r²SCAN+SOC gives LaRhPdGa2(100) in P4/nmm (4.3 Å film) a work function of 2.71 eV. vdW-DF3-opt2 predicts that the (100) surface of Ru3Al2B2 in Cmmm (7.6 Å film) has a work function of 4.69 eV.